Computed values

Within r2SCAN+rVV10, copper (111) surface, bare before adsorption, with 13.7 × 10¹⁴ S atoms/cm² adsorbed (A = 0.66 nm² per surface cell) (remark: a rebuilt layer, which a real surface needn't reach; from a provisional projection) is found to have an initial-state average ICOHP of the back bonds to Cu left unbroken, for surface Cu that gains 1 added S neighbors of -0.83 eV and an ICOHP_avg,after of retained Cu–Cu back bonds for surface Cu coordinated by 1 added S of -0.80 eV.